Computed values

Compound & System & Method & Remark & ²⁷Al Fermi contact coupling A_iso [MHz] & ²⁷Al anisotropic hyperfine constant b (A∥ = a + 2b) [MHz] \\
\hline
AlN (aluminum nitride) & Si_{Al}-Ti_{Al} associate, charge +1, spin 1/2, about C1 symmetry, nucleus: Al with 4 N at 1.87 to 1.95 Å, 3.17 Å from the atom with the most spin & PBEsol on HSE06 geometries & the isotropic part lacks core polarization & 16.2 & 1.37 \\